DFT results

We ran PET-OMat-S (machine-learned potential) on Cs2Li3I5 in C2/m and found that its enthalpy of formation is -1.46 eV per atom.
We ran DFT-PBEsol on CuAl2Ru2 in P4/m and found that its enthalpy of formation is -0.39 eV per atom.
We ran r2SCAN+SOC on triclinic Nb4Ru5Ir in P-1 and found that its enthalpy of formation is -0.30 eV per atom.
When Mn4Al3Zn in I4/mmm is calculated with SOGGA (remark: doubtful: it includes the strain energy of another functional's geometry), the enthalpy of formation is -0.13 eV per atom.
We ran DFT-r2SCAN on orthorhombic Ag3PTe4 in Pmn2_1 and found that its enthalpy of formation is 0.00 eV per atom.
When monoclinic Rb2TeBr3ClI2 in Cm is calculated with DFT-HSE06, the enthalpy of formation is -1.10 eV per atom.
We ran OFR2 on orthorhombic NbCo3 in Pmmn (remark: doubtful: it includes the strain energy of another functional's geometry) and found that its enthalpy of formation is -0.13 eV per atom. Experiment gives NbCo3 (phase not stated) a formation enthalpy of -14.1 kcal/mol (298 K).
When La2ZnTiO6 in P21/c is calculated with DFT-r2SCAN, the enthalpy of formation is -3.27 eV per atom.
When rhombohedral In3WO3F3 in R3 is calculated with DFT (LDA), the enthalpy of formation is -1.97 eV per atom.
When tetragonal GaSn2Bi in I-42d is calculated with r2SCAN+SOC, the enthalpy of formation is 0.05 eV per atom.
When NbPtGe in Pnma is calculated with DFT-r2SCAN, the enthalpy of formation is -0.58 eV per atom.
When trigonal V3CrAl2C2 in P3m1 is calculated with DFT-PBEsol, the enthalpy of formation is -0.49 eV per atom.
We ran DFT-r2SCAN on hexagonal Sc3PdAl3Si2 in P-62m and found that its enthalpy of formation is -0.85 eV per atom.
When a two-dimensional structure of monoclinic HfSnPtSe6 in Cm (1 monolayer) is calculated with rVV10, the enthalpy of formation is -0.51 eV per atom.
We ran DFT (LDA) on rhombohedral B3N2As in R32 (remark: doubtful: it includes the strain energy of another functional's geometry) and found that its enthalpy of formation is -0.62 eV per atom.
When hexagonal UHg2 in P6/mmm is calculated with DFT-PBEsol, the enthalpy of formation is 0.09 eV per atom. Experimentally, it has a formation enthalpy of -3.9 kcal/mol.
We ran DFT-PBEsol on tetragonal TiRh4ZnInGa in I-4m2 and found that its enthalpy of formation is -0.65 eV per atom.
When BaLa2Se3 in P-3m1 is calculated with r2SCAN-L (remark: doubtful: it includes the strain energy of another functional's geometry), the enthalpy of formation is -2.19 eV per atom.
When monoclinic MgCuSTe in Cc is calculated with TM (remark: doubtful: it includes the strain energy of another functional's geometry), the enthalpy of formation is -0.50 eV per atom.
When rhombohedral RuCo5Ni in R3m is calculated with PET-OMat-S (machine-learned potential), the enthalpy of formation is 0.10 eV per atom.
We ran MS0 on Ga2SnI6 in R3 (remark: doubtful: it includes the strain energy of another functional's geometry) and found that its enthalpy of formation is -0.60 eV per atom.
We ran r2SCAN+SOC on tetragonal HfTaGe in P4/nmm (remark: doubtful: it includes the strain energy of another functional's geometry) and found that its enthalpy of formation is -0.62 eV per atom.
When monoclinic Ba2CaB2S6 in C2/m is calculated with DFT-PBEsol, the enthalpy of formation is -1.42 eV per atom.
When orthorhombic SrCa3AgPd3 in Pmm2 is calculated with DFT-r2SCAN, the enthalpy of formation is -0.54 eV per atom.